Computed values

When CeGd₃O₄ [Amm2] (P = 5 GPa) is calculated with DFT-PBE, the longest distance from Ce to its first shell of neighbours is 2.301 Å and the change in volume is -4.732 %.